Relaxed structures from a DFT study of the aqueous cleavage of the Si-H bond of Si(OSiH3)3-H (a cluster model of silicon's native oxide) by OH⁻; 3 further explicit waters

They can include metastable forms and fragments. Learned potentials proposed many of the starting structures.

The reactants' complex (17 H, 7 O and 4 Si atoms, charge -1, singlet), relaxed in B3LYP-D4 in a continuum of water:
28
pbc="F F F"
Si -0.712 -1.909 -1.62
O 0.67 -1.589 -0.794
Si 1.688 -1.314 0.431
O 1.016 -1.695 1.859
Si -0.294 -1.821 2.849
O 2.119 0.262 0.419
Si 2.221 1.611 1.374
H 2.892 -2.131 0.244
O -1.203 0.938 0.978
O 1.434 1.39 -2.321
O -0.943 1.976 -1.416
O -3.065 1.065 -2.622
H -0.636 -1.252 -2.943
H -0.834 -3.376 -1.8
H -1.886 -1.409 -0.87
H -1.527 -1.995 2.045
H -0.093 -3.01 3.71
H -0.404 -0.612 3.695
H 1.701 1.316 2.728
H 3.648 2.002 1.463
H 1.448 2.707 0.752
H -1.83 0.212 0.852
H 1.841 0.94 -1.564
H 0.507 1.635 -1.981
H -1.03 2.936 -1.326
H -1.097 1.344 0.054
H -3.392 0.356 -2.05
H -2.238 1.423 -2.145

The products' complex (17 H, 7 O and 4 Si atoms, charge -1, singlet), relaxed in B3LYP-D4 in a continuum of water:
28
pbc="F F F"
Si 1.929 -0.147 -2.349
O 1.478 0.62 -0.968
Si 0.49 0.477 0.339
O -0.245 1.935 0.507
Si -1.715 2.664 0.579
O 1.477 0.34 1.648
Si 2.318 -0.763 2.528
H -0.789 1.609 -3.522
O -2.484 -0.466 -1.591
O -0.529 -0.73 0.207
O 0.617 -3.108 -0.169
O -2.114 -1.155 2.312
H 2.342 0.877 -3.337
H 0.808 -0.945 -2.902
H 3.075 -1.048 -2.075
H -2.198 2.985 -0.786
H -1.567 3.921 1.351
H -2.703 1.786 1.253
H 1.429 -1.865 2.972
H 2.877 -0.072 3.713
H 3.426 -1.333 1.721
H -2.126 0.138 -2.258
H -0.794 1.908 -2.821
H -1.742 -0.57 -0.929
H 0.759 -3.469 0.718
H 0.17 -2.228 -0.015
H -2.671 -0.364 2.352
H -1.52 -0.995 1.524

An intermediate (17 H, 7 O and 4 Si atoms, charge -1, singlet), relaxed in B3LYP-D4 in a continuum of water:
28
pbc="F F F"
Si -0.065 3.087 0.84
O -0.239 1.593 0.197
Si -0.305 0.027 1.104
O 0.895 -0.61 0.088
Si 2.174 0.086 -0.683
O -0.403 -1.507 1.988
Si 0.714 -2.666 2.226
H 0.106 0.741 2.346
O -2.393 -0.572 -2.047
O -0.911 1.735 -2.449
O -1.934 -0.117 0.664
O -0.343 -2.473 -1.731
H 1.218 3.236 1.579
H -1.167 3.423 1.783
H -0.08 4.075 -0.269
H 1.789 0.684 -1.985
H 3.156 -0.996 -0.942
H 2.813 1.124 0.161
H 0.907 -3.545 1.041
H 0.266 -3.531 3.351
H 2.046 -2.106 2.591
H -0.093 1.618 -2.955
H -0.633 1.672 -1.499
H -1.909 0.211 -2.395
H -2.316 -0.917 1.056
H -2.344 -0.421 -1.076
H -1.087 -1.866 -1.946
H 0.142 -1.985 -1.038

An intermediate (17 H, 7 O and 4 Si atoms, charge -1, singlet), relaxed in B3LYP-D4 in a continuum of water:
28
pbc="F F F"
Si -1.011 2.016 -0.762
O 0.202 0.95 -0.399
Si 0.796 0.008 0.805
O -0.232 0.104 2.063
Si -1.39 -0.609 2.988
O 2.224 0.627 1.271
Si 3.258 1.907 1.234
H -0.669 -2.648 -0.79
O 1.042 -1.502 0.306
O 1.485 0.171 -2.917
O -2.613 -1.105 -0.31
O -0.258 -1.975 -3.153
H -0.398 3.341 -1.02
H -1.704 1.549 -1.982
H -1.962 2.12 0.367
H -1 -0.456 4.411
H -2.689 0.066 2.764
H -1.506 -2.049 2.661
H 3.143 2.67 2.5
H 4.639 1.389 1.092
H 2.931 2.792 0.091
H 0.262 -2.02 -0.188
H 0.876 -0.594 -3.048
H 1.201 0.534 -2.059
H -1.857 -1.732 -0.493
H -3.206 -1.612 0.264
H -1.12 -1.689 -3.492
H -0.443 -2.253 -2.203
